DFT results

NbPdSi (Pnma, #62), -1.2% biaxial strain in the (010) plane / PET-OMAD-S (machine-learned potential) / volume per atom 14.6 Å³ per atom
orthorhombic perovskite barium metatitanate / QSGW / theoretical direct band gap 5.076 eV; vs experimental value: BaTiO3 (tetragonal, P4mm): smallest direct gap = 3.05 eV (single crystal, 298 K, from k^2 extrapolation, optical absorption edge)
Sr4CaCu (P4/mmm) / GGA-PBEsol (remark: doubtful) / D(E) averaged from about 0.2 eV below to about 0.2 eV above E$_{F}$ 0.980 states/eV per atom
TaNb2Ni2Al7 (Cm), +1% biaxial strain in the (100) plane / MACE-MPA-0 (machine-learned potential) / energy relative to the unstrained structure 2.818 meV/atom / average in-plane normal stress (+ tensile, − compressive) 2.929 GPa
La2Pd4As3Sb (P-4m2) / HSE06 hybrid DFT / theoretical energy band gap 0.00 eV
VBr2Cl (Ama2) / rVV10 / magnetization M 0.50 Bohr magnetons per atom
V$_{3}$Ta$_{2}$Al (P4/mmm, #123), on the lattice of V3W2Al / HSE06 hybrid DFT / theoretical energy band gap 0.00 eV
dolomite CaMgC2O6 (R-3) / r2SCAN+D3(BJ) (remark: doubtful) / hole conductivity effective mass (directional harmonic mean) 4.055 m₀